Computed values

Task: estimate the r2SCAN result for RbC4O2N2H3S (rubidium thiobarbiturate) (C2/m).
Answer: field gradient Vzz (S) 21.5 ×10²¹ V/m², field gradient's asymmetry (S) 0.57, quadrupole coupling size (S) 36.1 MHz and highest NQR line (S) 19.0 MHz

Task: estimate the r2SCAN result for Nb4AlB (P4/mcc).
Answer: field gradient Vzz (Nb) 5.01 ×10²¹ V/m², field gradient's asymmetry (Nb) 0.52, quadrupole coupling size (Nb) 38.7 MHz, highest NQR line (Nb) 6.31 MHz, field gradient Vzz (Al) 0.83 ×10²¹ V/m² and field gradient's asymmetry (Al) 0.00

Q: What does r2SCAN give for Y2Fe2Si2C (C2/m)?
A: The field gradient Vzz (Y) is -1.22 ×10²¹ V/m², the field gradient's asymmetry (Y) is 0.47, the field gradient Vzz (Fe) is -2.77 ×10²¹ V/m², the field gradient's asymmetry (Fe) is 0.53, the field gradient Vzz (Si) is 3.92 ×10²¹ V/m² and the field gradient's asymmetry (Si) is 0.69.

Task: estimate the r2SCAN+U result for Al2VF9 (P-3m1).
Answer: field gradient Vzz (Al) 0.079 ×10²¹ V/m², field gradient's asymmetry (Al) 0.12, quadrupole coupling size (Al) 0.281 MHz, highest NQR line (Al) 0.084 MHz, field gradient Vzz (V) 8.42 ×10²¹ V/m² and field gradient's asymmetry (V) 0.16